Task: estimate the PBEsol ΔSCF on r²SCAN+rVV10 geometries result for a surface Mo atom (bonded to 2 O and 10 Mo, and to F of the adsorbate; 1.1 Å below the adsorbate-free surface's top heavy atom; one of 2 alike) beside reacted F2 (split into 2 × F (on Mo)) on Mo(110)-(2×1)-O (θ = 1/2, 3-fold hollow sites) (coverage 0.89 per nm²) (remark: its lab check passed, but had no case like this; other products may be lower).
Answer: Mo 3d5/2 binding energy (referenced to the Fermi level, calibrated to one measured line) 228.34 eV and XPS chemical shift of Mo 3d5/2 from the substrate component 0.44 eV